Computed values

Cl/Si(100) at a coverage of 1.7 nm⁻² (substrate initially bare with p(2×2) buckled dimers), recoil ejection of SiCl from the surface, kick along the outward normal to the group SiCl as a whole, which has 3 Si-Si bonds to the surface and whose Si lies 1.93 Å below the highest atom, 1.18 nm² cell at 0 K, one trajectory after a recoil of 9.227 eV; r²SCAN molecular dynamics; potential energy gain after 9.84 fs: 0.92 eV; potential energy gain after 20.49 fs: 2.71 eV; potential energy gain after 34.32 fs: 4.55 eV; potential energy gain after 50.8 fs: 5.56 eV; potential energy gain after 68.78 fs: 6.22 eV; potential energy gain after 90.39 fs: 6.38 eV